Within PBEsol, the B step (close-packed, with a triangular microfacet) on the Ti-ended (111) surface of TiN (Fm-3m) (unreconstructed, one layer high, from the vicinal (553) surface with terraces 11.2 Å wide, second lowest-energy edge termination in PBEsol at midway chemical potentials, whose least coordinated atom is Ti with 2 neighbours, with 0.33 fewer N atoms per period than the crystal and its terraces would have) (remark: such dipoles came out smaller than the few measured ones) is found to have a dipole moment per step-edge period μ_step (positive for a work function decrease) of 0.509 D.
Within LDA on rescaled PBEsol geometries, the B step (close-packed, with a triangular microfacet) on the (111) surface of Pt (Fm-3m) (unreconstructed, one layer high, from the vicinal (221) surface with terraces 8.0 Å wide) (remark: such dipoles came out smaller than the few measured ones) is found to have a dipole moment per step-edge period μ_step (positive for a work function decrease) of 0.133 D.